Calculated properties

Q: What does r2SCAN give for Lu4CoB13 (P4/mnc)?
A: The energy of formation is -0.56 eV/atom.